Calculated properties

(CH<sub>3</sub>)<sub>3</sub>CNH<sub>2</sub> on Ru(0001) at an initial Cp coverage of 1.9 nm⁻², simulation cell of 1.59 nm² in the surface plane by optB88-vdW//rev-vdW-DF2 (remark: the same calculation in rev-vdW-DF2 missed its lab check on clean surfaces) → adsorption energy, with more negative values meaning stronger binding -1.16 eV
Al(dmap)Cl2 adsorbed on Al-terminated NiAl(100), dmap: 1-dimethylamino-2-propoxide by rev-vdW-DF2 (remark: this method missed its lab check) → adsorption energy, with more negative values meaning stronger binding -2.62 eV, formation energy, reference states Al(s), CH<sub>4</sub>(g), H<sub>2</sub>O(g), NH<sub>3</sub>(g), HCl(g) and H<sub>2</sub>(g) -2.13 eV
Ta(NMe2)5 adsorbed on bare wurtzite ZnO(10-10), non-dissociative adsorption, θ = 0.54 nm⁻² by RPBE-D3//r2SCAN+rVV10 (remark: not checked against measurements) → E<sub>ad</sub> (negative values indicate attraction to the surface) -2.38 eV
MoO2F2 adsorbed on Mo(110) precovered with 14.3 Zn per nm², 1.12 nm² cell by optB88-vdW//rev-vdW-DF2 (remark: the same calculation in rev-vdW-DF2 missed its lab check on clean surfaces) → adsorption energy, with more negative values meaning stronger binding -1.25 eV
RuCp2 adsorbed on α-cristobalite SiO2(101) with 4.9 Cl per nm², coverage 0.61 per nm², intact by HSE06-D3//r2SCAN+rVV10 (remark: not checked against measurements) → E<sub>ad</sub> (negative values indicate attraction to the surface) -0.52 eV
CF2CCHCCF adsorbed on Al/Cu-terminated θ-CuAl2(101) by rev-vdW-DF2 (remark: this method missed its lab check) → adsorption energy, with more negative values meaning stronger binding -3.83 eV, E<sub>form</sub> (ref. HF(g), CH<sub>4</sub>(g), H<sub>2</sub>(g)) 8.83 eV
EtOH adsorbed on Ge(111), with one Cl on each top Ge atom, non-dissociative adsorption, θ = 0.80 nm⁻² by RPBE-D3//r2SCAN+rVV10 (remark: not checked against measurements) → E<sub>ad</sub> (negative values indicate attraction to the surface) -0.24 eV
TiI₄(ads) on bare monoclinic-phase HfO₂(1̄11), coverage 0.76 per nm², intact by HSE06-D3//r2SCAN+rVV10 (remark: not checked against measurements; at best metastable, as a reacted form is lower in r2SCAN+rVV10) → E<sub>ad</sub> (negative values indicate attraction to the surface) -3.97 eV
Ir(EtCp)(chd) adsorbed on Ir(211) precovered with 7.7 CO per nm², 1.82 nm² cell, chd: 1,3-cyclohexadiene by rev-vdW-DF2 (remark: this method missed its lab check on clean surfaces; an adsorbate's ring lies on the surface, and has nearly left its metal) → adsorption energy, with more negative values meaning stronger binding -2.38 eV, adsorption energy penalty vs. the clean surface (positive = weaker binding) 2.59 eV
Al(acac)(CH3)2 adsorbed on Rh(100), acac: acetylacetonate by r2SCAN+rVV10//rev-vdW-DF2 (remark: the same calculation in rev-vdW-DF2 missed its lab check) → adsorption energy, with more negative values meaning stronger binding -2.98 eV, E<sub>f</sub> (vs. Al(s), CH<sub>4</sub>(g), H<sub>2</sub>O(g), H<sub>2</sub>(g)) 2.39 eV
N2 adsorbed on Al-terminated Ni2Al3(10-11) by optB88-vdW//rev-vdW-DF2 (remark: the same calculation in rev-vdW-DF2 missed its lab check) → adsorption energy, with more negative values meaning stronger binding -1.35 eV, formation energy relative to NH<sub>3</sub>(g) and H<sub>2</sub>(g) 0.20 eV
GaMe3/Ag(111) (bare surface), non-dissociative adsorption, θ = 0.87 nm⁻² by vdW-DF2 (remark: the same calculation in r2SCAN+rVV10 missed its lab check) → E<sub>ad</sub> (negative values indicate attraction to the surface) -0.42 eV
GaEt3 adsorbed on bare rutile TiO2(110), non-dissociative adsorption, θ = 0.87 nm⁻² by ωB97M-V//r2SCAN+rVV10 (remark: not checked against measurements; depends on the slab's thickness; at best metastable, as a reacted form is lower in r2SCAN+rVV10) → E<sub>ad</sub> (negative values indicate attraction to the surface) -1.37 eV
SiH3CH3 adsorbed on Si-terminated MnP-type RhSi(011) (axes b < a < c) precovered with 8.8 Cl per nm², 1.58 nm² cell by optB88-vdW//rev-vdW-DF2 (remark: the same calculation in rev-vdW-DF2 missed its lab check on clean surfaces; a pose with a barely broken bond is lower; an adsorbed state may be short-lived) → adsorption energy, with more negative values meaning stronger binding -0.36 eV
GaN(0001) with NH<sub>2</sub> on three of every four top Ga atoms and NH<sub>3</sub> on the fourth, with adsorbed ClF<sub>3</sub>, non-dissociative adsorption, θ = 0.95 nm⁻² by r2SCAN+rVV10 (remark: not checked against measurements; the slab has an unscreened polarization field; at best metastable, as a reacted form is lower in r2SCAN+rVV10) → E<sub>ad</sub> (negative values indicate attraction to the surface) -0.99 eV
EtSH adsorbed on bare amorphous Al2O3, coverage 0.90 per nm², intact by RPBE-D3//r2SCAN+rVV10 (remark: not checked against measurements; one small patch, and a learned potential made the glass; at best metastable, as a reacted form is lower in r2SCAN+rVV10) → E<sub>ad</sub> (negative values indicate attraction to the surface) -1.14 eV